DFT results

## amorphous In-Zn oxide (In:Zn = 1:5), Zn atom (bonded to 4 O; 3.56 Å from the defect) at an O vacancy with one H 2.6 Å away (charge +1; as H on metal; the missing O was bonded to 1 In and 3 Zn; the metals nearest to the vacant site are Zn at 2.4 Å, Zn at 2.6 Å, Zn at 2.7 Å, In at 2.9 Å and Zn at 3.1 Å)
HSE06 on r2SCAN geometries results
remark: such values missed their lab check; a learned potential made the glass; includes a lasting rearrangement of the glass
QCC C_Q for Zn-67: 14.6 MHz